Sc2ZnS4 thiospinel by r²SCAN -> electron band mass 0.33 mₑ
AuY5Sb2 (Pnma) by r2SCAN+rVV10 -> orbital-resolved DOS at EF for Y 4d (eV⁻¹ per Y atom) 0.95, orbital-resolved DOS at EF for Au 5d (eV⁻¹ per Au atom) 0.098, orbital-resolved DOS at EF for Sb 5s (eV⁻¹ per Sb atom) 0.007, orbital-resolved DOS at EF for Sb 5p (eV⁻¹ per Sb atom) 0.077